DFT results

Crystal & Case & Functional & Remark & ¹⁷O NMR quadrupolar coupling parameter C_Q [MHz] & η (EFG) \\
\hline
amorphous InGaZnO4 of low density (5.24 g/cm³) & O atom (bonded to 1 In, 1 Ga and 1 Zn; 3.89 Å from the defect) at interstitial H (charge -1; as a hydroxyl; nearest metals In at 2.4 Å, In at 2.5 Å, Zn at 2.6 Å, Zn at 2.8 Å and Ga at 3.1 Å) & r2SCAN & such values missed their lab check; a learned potential made the glass; metals trap two of the electrons, and in HSE06 such forms are almost never as stable as charge +1; includes a lasting rearrangement of the glass & 4.49 & 0.38 \\